At the harmonic transition-state theory on optB88-vdW//rev-vdW-DF2 level, the reaction Ru(cymene)(chd)* + O* → Ru(cyclo[C(C(CH3)2)CHCHC(CH3)CHCH])(chd)* + OH* on Ru(0001) (chd: 1,3-cyclohexadiene, cymene: p-cymene) (remark: the same calculation in rev-vdW-DF2 missed its lab check on barriers; a bond is so stretched that an adsorbate may be little more than its pieces) shows a log10 of the backward rate constant in s⁻¹ (300 °C, per site at unit coverages) of -12.1.
At the harmonic transition-state theory on rev-vdW-DF2 level, the reaction Mo((CH3)3CN)2Cl2* → Mo(CH3C(CH2)(CH3)N)((CH3)3CN)Cl2* + H* on Mo(110) precovered with 6.8 N per nm² (periodic surface cell of 1.75 square nanometres) (remark: this method missed its lab check on clean surfaces' barriers; the surface itself rearranges; the layer rearranges into a higher form than its reference, and a lower one may exist) shows a log10 of the backward rate constant in s⁻¹ (300 °C, per site at unit coverages) of 0.8 and a log10 of the reaction probability per collision from the gas (300 °C, if the layer doesn't block it) of 0.0.
According to harmonic transition-state theory on r²SCAN+rVV10//rev-vdW-DF2, AlH(CH3)2Cl(ads) + TiCl3(ads) → Al(CH3)2Cl(ads) + TiHCl3(ads) on Al-terminated γ-TiAl(110) (remark: the same calculation in rev-vdW-DF2 missed its lab check on barriers; the barrier may be far too high, as the path may not begin at the reactant's lowest pose; the path may not begin at the reactant's pose; no saddle, as the path falls straight to the products; the slab's lower magnetic state isn't used) has a log10 of the backward rate constant in s⁻¹ (300 °C, per site at unit coverages) of 3.9.
According to harmonic transition-state theory on rev-vdW-DF2, the reaction Mo(CH3C(CH2)(CH3)N)* → Mo* + CH3C(CH2)(CH3)N* on Si-terminated tetragonal MoSi2(112) (remark: this method missed its lab check on barriers; the surface itself rearranges; no saddle, and the path may rise further) has a log10 of the backward rate constant in s⁻¹ (300 °C, per site at unit coverages) of 4.9.
At the harmonic transition-state theory on rev-vdW-DF2 level, the reaction Al(CH2CHCH2)(C2H5)* → Al(C2H5)* + CH2CHCH2* on Al/Rh-terminated RhAl(110) (remark: this method missed its lab check on barriers) shows a log10 of the backward rate constant in s⁻¹ (300 °C, per site at unit coverages) of 7.3.
According to harmonic transition-state theory on r²SCAN+rVV10//rev-vdW-DF2, the reaction Ir(CH2CHCH2)(CO)3* + H* → Ir(CO)3* + CH3CHCH2* on Ir(211) (remark: the same calculation in rev-vdW-DF2 missed its lab check on barriers; only an estimate, as no saddle converged) has a log10 of the backward rate constant in s⁻¹ (300 °C, per site at unit coverages) of -6.4.
At the harmonic transition-state theory on r²SCAN+rVV10//rev-vdW-DF2 level, the loss of one H atom from adsorbed AlH2F to the Rh(111) surface, leaving AlHF* and H* (remark: the same calculation in rev-vdW-DF2 missed its lab check on barriers; a bond is so stretched that an adsorbate may be little more than its pieces; the slab's lower magnetic state isn't used) shows a log10 of the backward rate constant in s⁻¹ (300 °C, per site at unit coverages) of 12.8.
According to harmonic transition-state theory on optB88-vdW//rev-vdW-DF2, COH(a) → OH(a) + C(a) on the copper (111) surface (remark: the same calculation in rev-vdW-DF2 missed its lab check on barriers; a lower minimum than the products' lies just after the saddle) has a log10 of the backward rate constant in s⁻¹ (300 °C, per site at unit coverages) of 3.4.
According to harmonic transition-state theory on r²SCAN+rVV10//rev-vdW-DF2, dissociation of adsorbed Cl2 into 2 Cl adatoms on the Si-terminated NbSi2(10-12) surface (remark: the same calculation in rev-vdW-DF2 missed its lab check on barriers; no saddle, as the path falls straight to the products; a reactant or product has no intact minimum) has a log10 of the backward rate constant in s⁻¹ (300 °C, per site at unit coverages) of -23.8.
At the harmonic transition-state theory on optB88-vdW//rev-vdW-DF2 level, AlI2* + CoCl2* -> AlClI2* + CoCl* on Al/Co-terminated CoAl (110) (remark: the same calculation in rev-vdW-DF2 missed its lab check on barriers; an adsorbate has partly split; the program warned about an electronic state; close to its periodic image, so may depend on the cell's size; only an estimate, as no saddle converged; further bonds break past the saddle) shows a log10 of the backward rate constant in s⁻¹ (300 °C, per site at unit coverages) of 6.3.
According to harmonic transition-state theory on RPBE//rev-vdW-DF2, the dissociation of adsorbed O2 to 2 adsorbed O atoms on the Si termination of tetragonal WSi2(112) (remark: the surface itself rearranges; it probably has a faster way to split; no saddle, as the path falls straight to the products; a reactant or product has no intact minimum) has a log10 of the backward rate constant in s⁻¹ (300 °C, per site at unit coverages) of -17.7.
According to harmonic transition-state theory on RPBE//rev-vdW-DF2, the reaction CH3CH(CH2)NC(CH2)NC(CH3)CH3* → CH3CH(CH2)NC(CH2)N* + CH3CCH3* on Ni/Si-terminated NiSi(111) has a log10 of the backward rate constant in s⁻¹ (300 °C, per site at unit coverages) of 6.1.
At the harmonic transition-state theory on RPBE//rev-vdW-DF2 level, the breakup of surface-bound SiH3Cl into surface-bound SiH2Cl and H fragments on (021)-oriented, Si-terminated C49 TiSi2 (crystal axes chosen so that a < c < b) (remark: the saddle has no imaginary mode on a rigid slab) shows a log10 of the backward rate constant in s⁻¹ (300 °C, per site at unit coverages) of 3.5 and a log10 of the reaction probability per collision from the gas (300 °C) of -7.5.
According to harmonic transition-state theory on r²SCAN+rVV10//rev-vdW-DF2, Mo(NH3)Cl* decomposition to Mo(NH2)Cl* + H* over Mo/N-terminated β-Mo2N(001) (remark: the same calculation in rev-vdW-DF2 missed its lab check on barriers; the program warned about an electronic state) has a log10 of the backward rate constant in s⁻¹ (300 °C, per site at unit coverages) of -2.8.
According to harmonic transition-state theory on rev-vdW-DF2, the reaction Al(CH3CH(CH2)CH3)2(hfac)* → Al(CH3CH(CH2)CH3)2* + hfac* on Al-terminated θ-CuAl2(001) (hfac: hexafluoroacetylacetonate) (remark: this method missed its lab check on barriers; the surface itself rearranges; DFT didn't follow the whole path) has a log10 of the backward rate constant in s⁻¹ (300 °C, per site at unit coverages) of 6.5.